Calculated properties

Na3PuO4 (Fmmm), +3.6% biaxial strain in the (001) plane, other dimensions held by PBE0 -> total magnetic moment per atom 0.38 μB per atom
B4FeNi7 (No. 35) by HSEsol -> total magnetic moment per atom 0.33 μB per atom
NpCuSe2 (P21/c) by HSE06 hybrid DFT -> total magnetic moment per atom 1.00 μB per atom
Fe3MnNi12 (No. 123) by optB88-vdW -> total magnetic moment per atom 1.19 μB per atom
HfMn2Sb2 (No. 139) by r2SCAN meta-GGA -> total magnetic moment per atom 1.42 μB per atom
Ag3CrTe4 (No. 46) by HSE06 hybrid DFT -> total magnetic moment per atom 0.31 μB per atom
CoCu2Ni (No. 187) by GGA-PBEsol -> total magnetic moment per atom 0.44 μB per atom
BaNi4O8 (R-3m) by GGA-PBEsol -> total magnetic moment per atom 0.15 μB per atom